First-principles data

pristine Cu(111), reaction [C5H4N]* + Ru(tmm)(CO)3 → [C5H4N]Ru(tmm)(CO)2* + CO (Ru(tmm)(CO)3 = tricarbonyl(trimethylenemethane)ruthenium) at a full inhibitor layer of pyridine (bound by pyridine → C5H4N* + ½ H2; 4.7 per nm²), 1.48 nm² cell, gas at 10 Pa; transition-state theory on rev-vdW-DF2//r²SCAN+rVV10 (remark: not checked against measurements; from a constrained structure, not a true saddle; the final products' energy is unknown; with estimated vibrations); log10 of the net rate per site in s⁻¹, ignoring competing reactions (150 °C): -34.3; log10 of the net rate per site in s⁻¹, ignoring competing reactions (250 °C): -27.9; log10 of the net rate per site in s⁻¹, ignoring competing reactions (350 °C): -23.5
amorphous SiO2 with 4.1 OH per nm², carrying the product of O-H* + Ru(dmpd)2 → O-Ru(dmpd)* + Hdmpd, reaction Ru(dmpd)* + H2 → RuH* + Hdmpd, 1.45 nm² cell, gas at 10 Pa; transition-state theory on r²SCAN+rVV10 (remark: not checked against measurements; a spin crossing wasn't calculated; one patch of a glass that a learned potential made; the precursor's own reaction is doubtful; the product can fall back, so it assumes a further step that takes 1 s; the slab has a lower form); log10 of the net rate per site in s⁻¹, ignoring competing reactions (150 °C): -7.2; log10 of the net rate per site in s⁻¹, ignoring competing reactions (250 °C): -7.8; log10 of the net rate per site in s⁻¹, ignoring competing reactions (350 °C): -8.3; log10 of the net rate per site in s⁻¹, ignoring competing reactions (450 °C): -7.5
pristine W(110), reaction [C4H7O]* + HfCl4 → Cl* + [C4H7O]HfCl3* at a full inhibitor layer of butanoic acid (bound by nPrCOOH → C4H7O* + O* + ½ H2; 4.0 per nm²), 1.48 nm² cell, gas at 10 Pa; transition-state theory on rev-vdW-DF2//r²SCAN+rVV10 (remark: not checked against measurements; the product can fall back, so it assumes a further step that takes 1 s; with estimated vibrations); log10 of the net rate per site in s⁻¹, ignoring competing reactions (150 °C): -9.7; log10 of the net rate per site in s⁻¹, ignoring competing reactions (250 °C): -10.5; log10 of the net rate per site in s⁻¹, ignoring competing reactions (350 °C): -11.0
a-HfO2 slab with 6.7 surface OH per nm², reaction [C3H7O]* + HfCp(NMe2)3 → NMe2* + [C3H7O]Hf(C5H5)(NMe2)2 (HfCp(NMe2)3 = (cyclopentadienyl)tris(dimethylamido)hafnium) at a full inhibitor layer of isopropanol (bound by iPrOH + OH* → C3H7O* + H2O; 5.0 per nm²), 1.19 nm² cell, gas at 10 Pa; transition-state theory on rev-vdW-DF2//r²SCAN+rVV10 (remark: not checked against measurements; from a constrained structure, not a true saddle; one patch of a glass that a learned potential made; the final products' energy is unknown; with estimated vibrations); log10 of the net rate per site in s⁻¹, ignoring competing reactions (150 °C): -59.3; log10 of the net rate per site in s⁻¹, ignoring competing reactions (250 °C): -49.3; log10 of the net rate per site in s⁻¹, ignoring competing reactions (350 °C): -42.6
amorphous Si3N4 with 4.3 NH2 and 4.3 NH per nm², reaction N-H* + Hf(NMe2)4 → N-Hf(NMe2)3* + HNMe2 (Hf(NMe2)4 = tetrakis(dimethylamido)hafnium) at a full inhibitor layer of HCOOH (bound by HCOOH + NH2* → CHO2* + NH3; 4.3 per nm²), less one molecule per cell,, 1.16 nm² cell, gas at 10 Pa; transition-state theory on rev-vdW-DF2//r²SCAN+rVV10 (remark: not checked against measurements; an unconfirmed saddle; its edge-sharing tetrahedra may be unusually reactive; one patch of a glass that a learned potential made; other bonds change too; the separated products may be too high; the slab has a lower form; with estimated vibrations); log10 of the net rate per site in s⁻¹, ignoring competing reactions (150 °C): -4.2; log10 of the net rate per site in s⁻¹, ignoring competing reactions (250 °C): -4.5; log10 of the net rate per site in s⁻¹, ignoring competing reactions (350 °C): -4.7
a-Al2O3 slab with 7.2 surface OH per nm², reaction O-H* + MoCl5 → O-MoCl4* + HCl at a full inhibitor layer of 1-octanethiol (bound by OctSH + OH* → C8H17S* + H2O; 4.5 per nm²), less one molecule per cell,, 1.11 nm² cell, gas at 10 Pa; transition-state theory on HSE06-D3(BJ)//r²SCAN+rVV10 (remark: not checked against measurements; no saddle was found; one patch of a glass that a learned potential made; the products lie above the transition state; the slab has a lower form; with estimated vibrations); log10 of the net rate per site in s⁻¹, ignoring competing reactions (250 °C): -1.9; log10 of the net rate per site in s⁻¹, ignoring competing reactions (400 °C): -1.1; log10 of the net rate per site in s⁻¹, ignoring competing reactions (550 °C): -0.6
bare Ru(0001), reaction Ru(EtCp)2 → C14H17Ru* + H* (by C-H scission; Ru(EtCp)2 = bis(ethylcyclopentadienyl)ruthenium) at a full inhibitor layer of pyridine (bound by pyridine → pyridine*; 2.5 per nm²), 1.57 nm² cell, gas at 10 Pa; transition-state theory on rev-vdW-DF2//r²SCAN+rVV10 (remark: not checked against measurements; assumes that the H is carried off; other bonds change too; the inhibitors move aside, over an unknown barrier; with estimated vibrations); log10 of the net rate per site in s⁻¹, ignoring competing reactions (150 °C): -4.1; log10 of the net rate per site in s⁻¹, ignoring competing reactions (250 °C): -3.6; log10 of the net rate per site in s⁻¹, ignoring competing reactions (350 °C): -3.3
bare TiN(100) slab, reaction MoO2Cl2 → MoO2Cl* + Cl* at a full inhibitor layer of butyltrihydroxysilane (bound by Si(nBu)(OH)3 → SiC4H11O3* + ½ H2; 5.6 per nm²), less one molecule per cell,, 1.78 nm² cell, gas at 10 Pa; transition-state theory on rev-vdW-DF2//r²SCAN+rVV10 (remark: not checked against measurements; from a constrained structure, not a true saddle; the product can fall back, so it assumes a further step that takes 1 s; with estimated vibrations); log10 of the net rate per site in s⁻¹, ignoring competing reactions (250 °C): -13.9; log10 of the net rate per site in s⁻¹, ignoring competing reactions (400 °C): -14.0; log10 of the net rate per site in s⁻¹, ignoring competing reactions (550 °C): -14.0
pristine Mo(110), reaction Hf(NMe2)4 → C8H23HfN4* + H* (by C-H scission; Hf(NMe2)4 = tetrakis(dimethylamido)hafnium), 1.12 nm² cell, gas at 10 Pa; transition-state theory on r²SCAN+rVV10 (remark: this method missed its lab check on sticking probabilities); log10 of the net rate per site in s⁻¹, ignoring competing reactions (150 °C): 4.1; log10 of the net rate per site in s⁻¹, ignoring competing reactions (250 °C): 4.1; log10 of the net rate per site in s⁻¹, ignoring competing reactions (350 °C): 4.0; log10 of the net rate per site in s⁻¹, ignoring competing reactions (450 °C): 4.0